Computed values

According to optB88-vdW//rev-vdW-DF2, the bond scission of adsorbed CH₂CHCHCH that gives CH₂CHCHC* and H* on ruthenium (10-11) (remark: the same calculation in rev-vdW-DF2 missed its lab check) has a forward activation barrier from the adsorbed reactant of 0.26 eV.
According to optB88-vdW//rev-vdW-DF2, CHCHCH(ads) → C₂H₂(ads) + CH(ads) on Mo(110) (remark: the same calculation in rev-vdW-DF2 missed its lab check) has a forward activation barrier from the adsorbed reactant of 0.18 eV.
According to rev-vdW-DF2, the bond scission of adsorbed CH₂C(O)CHCHCHC that gives CH₂C(O)CCHCHC* and H* on rhodium (211) (remark: this method missed its lab check) has a forward activation barrier from the adsorbed reactant of 0.87 eV.
According to optB88-vdW//rev-vdW-DF2, the bond scission of adsorbed CH₂CH(CH₂)O that gives CH₂CHCH₂* and O* on iridium (111) (remark: the same calculation in rev-vdW-DF2 missed its lab check) has a forward activation barrier from the adsorbed reactant of 1.10 eV.